First-principles data

Compound  Space group  Functional  Remark  CBM effective mass [m_0]
BaFeAsO6  P312  PBEsol  not the ground state  1.08
trigonal ordered AlP₀.₅As₀.₂₅Sb₀.₂₅  P3m1  LDA  -  0.35
orthorhombic Ca₂ZrO₄ (calcium zirconium oxide)  Pbam  PBEsol  -  0.91
monoclinic ordered Sr₀.₅Ca₀.₅BiF₅  C2  r2SCAN  -  1.44